## tellurium impurity on the Si site at the C49 TiSi2(010)/Si(001) interface, 1.69×10¹⁴ per cm²
r²SCAN results
remark: the contact is strongly strained; a lone dopant may differ; an idealized interface; this method failed its lab check
segregation energy from bulk Si: -2.59 eV

## As in place of Si at the interface of SiO2 on Si(001), rough model, 1.69×10¹⁴ per cm²
r²SCAN results
remark: another sort of site lies lower; a nearly equal site gives another shift; an idealized interface; this method failed its lab check
segregation energy from bulk Si: -0.01 eV

## As in place of Ge or Si at the interface of Si0.75Ge0.25 on Si(001), 1.69×10¹⁴ per cm²
HSE results
remark: the alloy is an ordered stand-in
segregation energy from bulk Si: -0.01 eV
segregation energy E_seg from the Si0.75Ge0.25 interior: 0.02 eV
transfer energy from bulk Si to bulk Si0.75Ge0.25: -0.03 eV

## Al in place of Ge at the interface of NiGe(010) on Ge(001), 1.55×10¹⁴ per cm²
r²SCAN results
remark: a lone dopant may differ; an idealized interface; this method failed its lab check
segregation energy from bulk Ge: -1.04 eV
segregation energy E_seg from the NiGe interior: -0.17 eV
transfer energy from bulk Ge to bulk NiGe: -0.87 eV